Compound, Symmetry, Case, Functional, Remark, Result, experiment
InGa3As3Sb, "Amm2, no. 38", -, r2SCAN, -, unit-cell parameter a 4.166 Å; b 8.344 Å; unit cell dimension c 11.79 Å, -
ZnAt2, I-42d, "neutral At-on-Zn antisite, 30-atom cell", revPBE0, -, calculated HOMO-LUMO gap 2.008 eV; net spin magnetisation per cell 3 μB; highest spin magnetic moment among all atomic sites 1.088 μB, -
Ga2S2Te, "I41md, no. 109", "Sn dopant on a Te site (SnTe), substitution level 1/6", HSE06, -, calculated HOMO-LUMO gap 1.198 eV, -
PbS, P63/mmc, "(11-20) surface, 10.2 Å film", LDA, -, workfunction 4.5 eV, PbS (Fm-3m): work function = 4.8 eV
ordered Hf0.5Zr0.5Cu3, "Pmm2, no. 25", -, HSEsol, -, "near-Fermi-level density of states (DOS, window half-width ≈ 0.4 eV) 0.397 states/eV per atom", -
MnFe2CoPt2 (110), "P4mm, no. 99", 3.7 Å thick film, LDA, -, magnetic moment per atom 2.0 μ_B/atom, -
In5AlPSb5, "P1, no. 1", -, revM06, -, calculated largest gap near E_F 1.823 eV; calculated HOMO-LUMO gap 1.823 eV, -
TiMoSi, "P31m, no. 157", "Nb dopant on a Ti site (NbTi), substitution level 1/9", PBEsol, -, "near-Fermi-level density of states (DOS, window half-width ≈ 0.4 eV) 0.808 states/eV per atom", -
AsNbO4, "P21, no. 4", "Ge dopant on an As site (GeAs), substitution level 1/4", optB86b-vdW, -, net spin magnetisation per cell 1 μB; highest spin magnetic moment among all atomic sites 0.321 μB, -
Mn6BGe2, P-62m, "neutral Mn vacancy (14-fold site), 27-atom cell", HSE06, -, "near-Fermi-level density of states (DOS, window half-width ≈ 0.4 eV) 0.333 states/eV per atom; spin polarization near E_F -34.46 %; net spin magnetisation per cell 57.88 μB; highest spin magnetic moment among all atomic sites 3.850 μB", -
Sr4Mn3ReSi4, "I-42m, no. 121", -, r2SCAN+rVV10, -, calculated band gap 0.0 eV, -
Sc4Al3N7, "C2/m, no. 12", "Zn dopant on an Al site (ZnAl) (site 1 of 2), substitution level 1/9", r2SCAN+SOC, -, ΔE_sub 3.9 eV, -
Nb2Mo2S7Se, "Pm, no. 6", -, r2SCAN+D3(BJ), -, "near-Fermi-level density of states (DOS, window half-width ≈ 0.4 eV) 0.488 states/eV per atom", -
LaBiO4, "P21/c, no. 14", "Hf dopant on a Bi site (HfBi), substitution level 1/4", PBEsol, "doubtful: the moment doesn't fit the electron count, so bands are partly filled on this k-mesh", calculated largest gap near E_F 2.229 eV; calculated HOMO-LUMO gap 0.000 eV, -
altaite (lead telluride), -, -, r2SCAN, -, unit-cell parameter a 6.537 Å, a = 6.45 Å (286 K)
Ti4Co7Si6, "Im-3m, no. 229", "neutral Co antisite on the Ti site (CoTi), 34-atom supercell, elemental reference states", PET-OMat-S (machine-learned potential), -, defect formation enthalpy ΔH_f 2.3 eV, -
ZrTa5Al2C4, "P-3m1, no. 164", -, r2SCAN+SOC, -, "near-Fermi-level density of states (DOS, window half-width ≈ 0.4 eV) 0.239 states/eV per atom", -
MgSnSi2O7, C2, "Al substituting for Si, 1 in 6", MACE-MPA-0+D3(BJ) (machine-learned potential), -, ΔE_sub 1.3 eV, -
CaLaNi4Ge2, "P-6m2, no. 187", -, HSE06, doubtful: it includes the strain energy of another functional's geometry, E_form -0.5 eV atom⁻¹, -
TiRu2Al, "P4/mmm, no. 123", -, PET-OMat-S (machine-learned potential), -, cell volume per atom 14 Å3/atom, -
Ba3SrIn4P4, "I4mm, no. 107", -, PBEsol, -, isotropic aggregate V_P 3.581 km/s; aggregate shear-wave velocity V_S 2.037 km/s; θ_D from elastic constants 215.3 K, -
In2AlAs3 (10-10), "P63mc, no. 186", 3.6 Å thick film, HISS, -, calculated band gap 2.6 eV, -
VNiGe (010), "P21/m, no. 11", 6.1 Å thick film, r2SCAN, -, surface energy γ 2.1 J/m^2, -
MnAu5In, "P4/mmm, no. 123", "Ga dopant on an In site (GaIn), substitution level 1/4", r2SCAN, -, "near-Fermi-level density of states (DOS, window half-width ≈ 0.4 eV) 0.368 states/eV per atom; spin polarization near E_F -17.29 %; net spin magnetisation per cell 18.79 μB; highest spin magnetic moment among all atomic sites 4.488 μB", -